Simulation summary

PET-OMat-S (machine-learned potential) run on CrPt (space group Pmma), on the lattice of VPt finished: shear modulus (VRH average) = 79.24 GPa, Young's modulus E in the Hill approximation = 169.1 GPa, ν (Hill average) = 0.067, polycrystalline longitudinal elastic wave velocity vl = 3.446 km s⁻¹, polycrystalline shear wave velocity = 2.348 km s⁻¹, ΘD (elastic) = 314.1 K